Calculated properties

SrCaNb2O6 [Pmn21], under uniaxial strain of +2.25% in the [010] direction, other dimensions fixed; PBEsol; electronic DOS in a window of about ±0.4 eV centered on the Fermi energy 0.304 states/eV per atom; ΔE vs. the undeformed cell 4.694 meV atom⁻¹; σ (uniaxial, tension positive) 5.572 GPa